VSe (#194), +2.4% uniaxial strain parallel to [11̄00]; DFT-HSE06 (remark: not the ground state); maximum spin magnetic moment on a single atom 2.736 μ_B
Fe (#225); DFT-PBEsol (remark: doubtful); magnetic moment per atom 0.5 μB per atom [expt.: Fe (Im-3m): saturation moment per atom = 2.22 μB (ground state)]